Compound & Space group & Functional & Lowest Γ-point phonon frequency excluding acoustic modes (imaginary reported as negative) [cm-1] \\
\hline
tetragonal Al$_{3}$CuCo$_{2}$ & No. 123 & MACE-MPA-0 (machine-learned potential) & 122.8 \\
tetragonal Ag$_{2}$AuSiSe$_{4}$ & No. 121 & PET-MAD-S 1.6 (machine-learned potential) & 19.49 \\
monoclinic NbVO$_{4}$ & No. 12 & PET-OMat-S (machine-learned potential) & 102.2 \\
trigonal HgCd$_{3}$S$_{2}$Te$_{2}$ & No. 156 & DFT (PBEsol) & 18.94 \\
tetragonal Cu$_{2}$MgSiS$_{4}$ & No. 121 & DFT (PBEsol) & 82.99 \\
YAgSnTe3 & P21/m & PET-OMAD-S (machine-learned potential) & 12.26 \\
monoclinic SnPb$_{4}$SSe$_{4}$ & No. 12 & MACE-MPA-0 (machine-learned potential) & 32.23 \\
V11Pt & Immm & MEAM (force field) & 101.5 \\
hexagonal In$_{2}$ZnIr & No. 194 & MACE-MPA-0 (machine-learned potential) & 52.55 \\
orthorhombic HfSr$_{2}$S$_{4}$ & No. 55 & PET-MAD-S 1.6 (machine-learned potential) & 31.00 \\
Co3AlSi5 & C2/c & DFT (PBEsol) & 123.8 \\
Co4Pd2Ni & R3m & MACE-MPA-0 (machine-learned potential) & 51.97 \\
tetragonal InIr$_{2}$W & No. 123 & SevenNet-0 (machine-learned potential) & 10.41 \\
hexagonal In$_{3}$Cu$_{2}$Au$_{3}$Pd & No. 189 & DFT (PBEsol) & 39.40 \\
Zr2Ni2Sb & P4/mbm & DFT (PBEsol) & 96.15 \\
monoclinic In$_{3}$Rh$_{2}$La$_{3}$ & No. 12 & DFT (PBEsol) & 44.38 \\